Crystal & Symmetry & Theory & Formation energy [eV per atom] \\
\hline
Eu3Y3O2N4 & P4/mmm & r²SCAN & -2.19 \\